Computed values

Compound  System  Theory  Remark  Result
Al vacancy near the SiO2/polar-Al0.25Ga0.75N interfaces  interface 1 (SiO2 against metal-polar (0001) Al0.25Ga0.75N), 5.8 Å into Al0.25Ga0.75N, bonded to 4 N  TASK  one site in one model; the defect moves or rebonds away from this site; not converged with the cell's size; an unsure charge correction; the same calculation in HSE06 missed its lab check  energy of the +3/0 transition level relative to the valence-band edge of Al0.25Ga0.75N 0.49 eV
oxygen-vacancy–nitrogen complex near the interface of Al2O3-capped Al0.25Ga0.75N(0001)  0.8 Å into amorphous Al2O3 from interface 1 (Ga face, (0001), of Al0.25Ga0.75N)  TASK  one site in one model; one charge is only metastable; the glass itself may hold the carrier; the same calculation in HSE06 missed its lab check  energy of the +3/+2 transition level relative to the valence-band edge of Al0.25Ga0.75N -0.38 eV; energy of the +2/+1 transition level relative to the valence-band edge of Al0.25Ga0.75N -0.03 eV